We ran r²SCAN on Hf₄InC₂Se [P-6m2] and found that its real part of the dielectric function at 633 nm is 3.9 and its ε_2 at 633 nm is 16. When MgZr5P6 [C2/m] is calculated with r²SCAN, the real part of the dielectric function at 633 nm is 4.1 and the ε_2 at 633 nm is 9.0. We ran r²SCAN on AgZn₂GaAl [P2₁/m] and found that its real part of the dielectric function at 633 nm is -18 and its ε_2 at 633 nm is 33. When LaIn4SnS8 [R3m] is calculated with r²SCAN+rVV10, the real part of the dielectric function at 633 nm is 8.3 and the ε_2 at 633 nm is 3.3.